Within DFT-PBEsol, orthorhombic VNbTi2S8 (space group Pmmm, No. 47) is found to have a volumetric mass density of 3.679 g cm⁻³, an average nearest-neighbor distance ⟨dNN⟩ of 2.343 Å, a unit cell dimension a of 3.269 Å, a unit-cell edge length b of 8.237 Å, a lattice parameter c of 8.313 Å and an average of the 3 shortest interatomic distances from the S site of 2.382 Å. ScGa3O6 (space group Cm) was studied in DFT-PBE, where its volumetric mass density equals 5.273 g cm⁻³, its average nearest-neighbor distance ⟨dNN⟩ equals 1.932 Å, its unit cell dimension a equals 11.33 Å, its unit-cell edge length b equals 3.103 Å, its lattice parameter c equals 6.528 Å and its angle β between the conventional lattice vectors a and c equals 106.1 °. tetragonal Pb2GeSiO8 (space group I-4, No. 82) was studied in DFT-r2SCAN, where its volumetric mass density equals 8.073 g cm⁻³, its average nearest-neighbor distance ⟨dNN⟩ equals 1.795 Å, its unit cell dimension a equals 4.848 Å and its lattice parameter c equals 11.26 Å. trigonal Al3NAs2 (space group P3m1, No. 156) was studied in DFT-PBE, where its volumetric mass density equals 3.587 g cm⁻³, its average nearest-neighbor distance ⟨dNN⟩ equals 2.197 Å, its unit cell dimension a equals 3.753 Å, its lattice parameter c equals 9.289 Å and its average of the 4 shortest interatomic distances from the N site equals 2.141 Å.